Compound; Symmetry; Case; Method; Remark; Result
breaking of the Si-O bond in a cluster model of SiO₂, SiF₃-OSiH₃, on reaction with NH₂O⁻ in the aqueous phase; -; 3 additional explicit water molecules, 1 M etchant, associative mechanism; ωB97M-V/SMD//B3LYP-D4; this method missed its lab check; "Gibbs energy barrier at 25 °C (largest rise from the reactants or any minimum reached first) 58.3 kJ/mol; log10 of the Eyring rate per bond in s⁻¹ (25 °C, 1 mol/L of etchant) 2.6"
gas-phase reaction HfCp2Cl2 + HF → HfCpFCl2 + CpH; -; -; transition-state theory on CCSD(T)//PBE0-D3(BJ); "not checked against measurements; the barrier from the reactants' complex may be much higher"; "log10 of the rate per molecule in s⁻¹ under 100 Pa of the co-reactant (200 °C) -8.1; log10 of the rate per molecule in s⁻¹ under 100 Pa of the co-reactant (300 °C) -6.2; log10 of the rate per molecule in s⁻¹ under 100 Pa of the co-reactant (400 °C) -4.9"
HCl adsorbed on bare Cu(111); -; coverage 1.14 per nm², intact; rev-vdW-DF2; the same calculation in r2SCAN+rVV10 missed its lab check; adsorption energy (negative if bound) -0.19 eV
amorphous InGaZnO4 of low density (5.24 g/cm³); -; "Zn atom (bonded to 4 O; 2.47 Å from the defect) at interstitial H (charge +1; as a hydroxyl; nearest metals Zn at 2.4 Å, Zn at 2.5 Å, In at 2.7 Å, Ga at 3.5 Å and In at 3.6 Å)"; HSE06 on r2SCAN geometries; "such values missed their lab check; a learned potential made the glass"; quadrupole coupling C_Q of ⁶⁷Zn 20.2 MHz
hydrogenated amorphous silicon carbonitride (SiCN:H) with 39% H (modelled as Si36N22C28H54); -; one Ar atom, at one cell's bottleneck, centred 2.05 Å from the nearest atom of the undisturbed glass, closest contact Ar to H 2.21 Å; r2SCAN on r2SCAN+rVV10 geometries; "not checked against measurements; the glass is a bond-switching model"; "barrier to permeation (highest point of the easiest path through the glass, relative to the free gas) 0.81 eV; barrier to diffusion (highest point of the easiest path through the glass, relative to the lowest site) 0.76 eV"
NHNH adsorbed on Ru(10-15); -; -; rev-vdW-DF2; -; "shortest bond from adsorbate N to surface Ru 2.07 Å; N-H bond length within the adsorbate 1.03 Å; N-N bond length within the adsorbate 1.43 Å"
pristine molybdenum (110) substrate; -; "F atom (in F5W; bonded to W, and to Mo of the surface; one of 4 alike) of the adsorbed product of the step WF6 → WF5* + F*, surface concentration Γ = 0.89 nm⁻²"; r2SCAN ΔSCF on r2SCAN+rVV10 geometries; "not checked against measurements; the product may have lower forms"; "core-level F 1s binding-energy shift (relative to F bonded to W in gaseous WF6, after adding the adsorbate-free surface's work function) -4.09 eV; initial-state part of the F 1s shift (relative to F bonded to W in gaseous WF6, after adding the adsorbate-free surface's work function) -1.11 eV; final-state (screening) part of the F 1s shift (relative to F bonded to W in gaseous WF6, after adding the adsorbate-free surface's work function) -2.98 eV"
monoclinic HfO2; P21/c; interstitial Ir, net spin 1 μB at charge 0 and 0 μB at charge -1, in a metastable form at charge -1; HISS + one-dimensional multiphonon theory with HSE06 coupling; "one charge is never the lowest (negative U); from an extrapolated curve; near or past the s-wave limit, so it only shows fast capture; such values missed their lab check badly, and real capture can be far faster"; direct multiphonon capture cross-section at 300 K (electron capture at charge 0) 6.4e-14 cm²
dehydrated amorphous SiO₂ surface exposing strained silicon atoms and bearing 1.4 free OH groups per square nanometer; -; "Si atom (in H5Si2; bonded to 3 H and Si) of reacted Si2H6 (split into H5Si2 (on O) and H (on Si)), surface concentration Γ = 0.69 nm⁻²"; r2SCAN ΔSCF on r2SCAN+rVV10 geometries; "not checked against measurements; one small patch, and a learned potential made the glass; the surface is metastable, as it has a lower form; other products may be lower"; "core-level Si 2p3/2 binding-energy shift (relative to Si bonded to 3 H and Si in gaseous Si2H6) -0.77 eV; initial-state part of the Si 2p3/2 shift (relative to Si bonded to 3 H and Si in gaseous Si2H6) 0.06 eV; final-state (screening) part of the Si 2p3/2 shift (relative to Si bonded to 3 H and Si in gaseous Si2H6) -0.83 eV"
an isolated pair of neutral Zn and Rh atoms; -; lowest electronic state found, head-on collision, by centre-of-mass energy; scalar-relativistic PBE0; not checked against measurements; "distance of closest approach (at 1000 eV) 0.612 Å; distance of closest approach (at 3000 eV) 0.4417 Å"
oxygen vacancy near the a-ZrO₂/a-SiO₂ interface; -; 2.0 Å into the amorphous ZrO2 from interface 1, total charge +1, reaction: H in the O vacancy → the vacancy + H on a nearby anion; r2SCAN + harmonic transition-state theory; "one path at one site in one model; only H's modes are counted; no tunnelling; not checked against measurements"; "kinetic isotope effect on the forward rate, hydrogen over deuterium (at 125 °C) 1.8; kinetic isotope effect on the forward rate, hydrogen over deuterium (at 400 °C) 1.6"
amorphous Si3N4 with 4.3 NH2 and 4.3 NH per nm², carrying the product of RuO4 → RuO4* (with new covalent bonds); -; H2 adsorbed, supercell area of 1.16 nm²; transition-state theory on r2SCAN+rVV10; "not checked against measurements; one patch of a glass that a learned potential made; the precursor's own reaction is doubtful; the slab has a lower form"; "log10 of the prefactor of molecular desorption in s⁻¹ (250 °C) 12.9; log10 of the rate constant of molecular desorption in s⁻¹ (150 °C) 12.9; log10 of the rate constant of molecular desorption in s⁻¹ (250 °C) 12.9; log10 of the rate constant of molecular desorption in s⁻¹ (350 °C) 12.9; log10 of the rate constant of molecular desorption in s⁻¹ (450 °C) 12.9"
the reaction CCHCHC(C)O* → CCHCHCC* + O* on Rh(211); -; -; harmonic transition-state theory on r2SCAN+rVV10//rev-vdW-DF2; "the same calculation in rev-vdW-DF2 missed its lab check on barriers; the slab's lower magnetic state isn't used"; "log10 of the forward rate constant in s⁻¹ (200 °C) -3.4; log10 of the forward rate constant in s⁻¹ (300 °C) -0.5; log10 of the forward rate constant in s⁻¹ (400 °C) 1.6; log10 of the backward rate constant in s⁻¹ (300 °C, per site at unit coverages) 0.0"
amorphous In-Zn oxide (In:Zn = 1:1); -; "O atom (bonded to 2 In and 2 Zn; 3.24 Å from the defect) at interstitial H (charge +1; as a hydroxyl; nearest metals Zn at 2.3 Å, Zn at 2.5 Å, In at 2.7 Å, Zn at 2.7 Å and In at 2.9 Å)"; LAK on r2SCAN geometries; "such values missed their lab check; a learned potential made the glass; includes a lasting rearrangement of the glass; the sign means little, as η is near 1"; quadrupole coupling C_Q of ¹⁷O 1.31 MHz
niobium-doped 2H-WS₂ (P63/mmc) at a doping concentration of 2.3×10²¹ cm⁻³ (12.5% of W sites); -; ordered uncharged dopants in a bulk layered crystal, r2SCAN+rVV10-optimized lattice of the undoped material, spin-orbit effects ignored; TASK on r2SCAN+rVV10 geometries; not checked against measurements; Fermi level below the valence band edge (undoped host with as many holes in jellium) 0.757 eV
amorphous In-Ga-Zn-O (In:Ga:Zn = 1:2:1); -; "O atom (neighbours Ga at 1.86 Å (which has 4 O), Ga at 1.88 Å (4 O), Zn at 2.11 Å (4 O); 2.43 Å from the defect) at interstitial H (charge 0; as H on metal; nearest metals Zn at 1.8 Å, Ga at 2.5 Å, Ga at 2.9 Å, Ga at 3.0 Å and Ga at 3.1 Å)"; LAK on r2SCAN geometries; "a learned potential made the glass; this form is never the stable one in HSE06"; "net s spin on the atom (in its PAW sphere) 0.005 electrons; net p spin on the atom (in its PAW sphere) 0.067 electrons"
amorphous indium-gallium oxide (3:1 In:Ga); -; "O atom (bonded to 1 In and 2 Ga; to 2 In and 1 Ga without the defect; 2.92 Å from the defect) at interstitial H (charge -1; as a hydroxyl; nearest metals Ga at 2.5 Å, In at 2.6 Å, In at 2.9 Å, Ga at 3.0 Å and In at 3.1 Å)"; LAK on r2SCAN geometries; "such values missed their lab check; a learned potential made the glass; metals trap two of the electrons, and in HSE06 such forms are almost never as stable as charge +1"; quadrupole coupling C_Q of ¹⁷O 5.13 MHz
electrode reaction [Fe(C₂O₄)(H₂O)₄]⁺ + e⁻ = [Fe(C₂O₄)(H₂O)₄] in aqueous solution; -; ligand, in any protonation state: oxalate; ωB97M-V/C-PCM//B3LYP-D4 with no outer waters and a literature proton hydration energy; the same calculation in ωB97M-V/SMD missed its lab check; standard reduction potential vs SHE 1.37 V
bct In; -; -; TASK; not checked against measurements; "product ρλ of resistivity and mean free path (constant mean free path, along a) 7.52 ×10⁻¹⁶ Ω m²; product ρλ of resistivity and mean free path (constant mean free path, along c) 7.22 ×10⁻¹⁶ Ω m²; product ρλ of resistivity and mean free path (constant mean free path, averaged over directions) 7.42 ×10⁻¹⁶ Ω m²"
lone Sn atom on a substrate-free pristine 1T-SnS₂ single layer; -; -; HSE06+rVV10 on r2SCAN+rVV10 geometries; "not checked against measurements; may not be converged; the highest hop lies on one face, not in the crossing"; barrier to pass through the sheet from where it lands 1.81 eV
unpassivated AlN(101̄0) surface; -; etch step Br2(g) → Br (on 1 Al and 1 N) + Br (on 1 Al) (Br2 breaking its Br-Br bond), in-plane cell area of 0.93 nm²; r2SCAN+rVV10; -; change in the cell's outward dipole (with the products adsorbed, from the surface before the step) -0.22 e Å
amorphous indium-gallium oxide (1:5 In:Ga); -; "In atom (neighbours O at 2.05, 2.10, 2.12, 2.18 and 2.27 Å; nearest metal Ga at 3.00 Å; 4.24 Å from the defect) at an O vacancy (charge +1; the missing O was bonded to 3 Ga; nearest metals Ga at 1.8 Å, Ga at 2.2 Å, Ga at 2.4 Å, Ga at 3.4 Å and Ga at 3.5 Å)"; DFT-r2SCAN; "a learned potential made the glass; this form is never the stable one in HSE06"; "net s spin on the atom (in its PAW sphere) -0.001 electrons; net p spin on the atom (in its PAW sphere) 0.000 electrons; net d spin on the atom (in its PAW sphere) 0.000 electrons"
Ir self-diffusion along the coincidence interface of Ir(111) with TiN(001); -; lattices matched 16:11 by surface cells, in-plane rotation 4.3°, TiN lattice strained to fit by 3.6% and 0.3%; DFT-PBEsol; "the same calculation in r2SCAN missed its lab check; an idealized interface"; "migration barrier of the Ir vacancy (along [-101]) 1.37 eV; migration barrier of the Ir vacancy (along [1-21]) 1.37 eV; migration barrier of the Ir self-interstitial (along [-101]) 1.57 eV; migration barrier of the Ir self-interstitial (along [1-21]) 1.57 eV"
SiHCl₂* dissociation to SiCl₂* + H* on the CoSi(100) surface exposing both Co and Si; -; -; r2SCAN+rVV10//rev-vdW-DF2; "the same calculation in rev-vdW-DF2 missed its lab check; the slab's lower magnetic state isn't used; the top lies below the separated reactants or products"; activation barrier from the adsorbed reactant 0.23 eV
zinc-blende GeSi; -; Re_Si defect, ordered cell, defect charge -1, defect density 1e20 cm⁻³, scattering by free carriers not included; r2SCAN + T-matrix and Boltzmann transport; "this method missed its lab check on dopants that give free carriers; the real, disordered material conducts heat much less well"; "lattice thermal conductivity at 200 K 52.1 W/(m K); lattice thermal conductivity at 400 K 32.3 W/(m K); lattice thermal conductivity at 600 K 24.8 W/(m K)"
the gas-phase dissociative electron attachment e⁻ + VCl3(NMe2) → VCl2(NMe2)⁻ + Cl; -; -; PBE0-D3(BJ)//ωB97X-D3(BJ); not checked against measurements; thermochemical threshold energy at 0 K 1.59 eV
amorphous TiO₂ with 4.1×10¹⁴ OH/cm²; -; "reaction [C4H9S]* + MoCl5 → Cl* + [C4H9S]MoCl4 at a full inhibitor layer of butanethiol (bound by BuSH + OH* → C4H9S* + H2O; 2.7 per nm²), less one molecule per cell,, supercell area of 1.46 nm²"; optB88-vdW//r2SCAN+rVV10; "not checked against measurements; one patch of a glass that a learned potential made; the separated products may be too high"; reaction energy (from the separated reactants to the separated products) -0.50 eV
amorphous indium-zinc oxide (1:3 In:Zn); -; "O atom (bonded to 1 In and 4 Zn; 3.11 Å from the defect) at an O vacancy holding one H (charge -1; as H on metal; the missing O was bonded to 1 In and 3 Zn; nearest metals Zn at 1.5 Å, Zn at 1.7 Å, Zn at 1.8 Å, Zn at 2.6 Å and Zn at 2.9 Å)"; DFT-r2SCAN; "not checked against measurements; a learned potential made the glass; metals trap two of the electrons, and in HSE06 such forms are almost never as stable as charge +1; without the cell's charged background, about 0.2 eV higher per unit of positive charge; with the core hole its sign may differ"; "initial-state O 1s binding-energy shift (relative to its element's mean in the defect-free film) -0.54 eV; initial-state O 1s binding-energy shift (relative to the same atom without the defect) -0.05 eV"
gaseous Sb(CF3)Cl; -; name: chloro(trifluoromethyl)antimony; ωB97M-V//ωB97X-D3(BJ); not checked against measurements; adiabatic electron affinity 2.18 eV
regular Al-O bond near the interface of Al2O3 on GaN(0001); -; 1.6 Å into the amorphous Al2O3 from interface 1, the Ga face, (0001), of GaN against Al2O3, total charge 0, reaction: among the atoms of Al-O + HF, a step that breaks O-Al, Al-O and O-Al and forms Ga-O, O-Al, O-Al, O-Al, Al-O and Al-F; DFT-r2SCAN; "one path at one site in one model; a more direct path may be much lower; not checked against measurements"; energy of the transition state relative to the neutral site alone and HF in the gas 1.21 eV
CH₃CH₂OH adsorbate on W(110); -; -; optB88-vdW//rev-vdW-DF2; the same calculation in rev-vdW-DF2 missed its lab check on binding energies; "harmonic free energy of adsorption at 10 Pa (200 °C) 0.20 eV; harmonic free energy of adsorption at 10 Pa (300 °C) 0.44 eV; harmonic free energy of adsorption at 10 Pa (400 °C) 0.68 eV"
gas-phase reaction SnMe(NMe2)3 → SnHMe(NMe2)2 + MeN=CH2; -; -; PBE0-D3(BJ); not checked against measurements; "activation enthalpy at 298 K (one step) 230.5 kJ/mol; activation entropy at 298 K and 1 bar (one step) -10 J/(mol K)"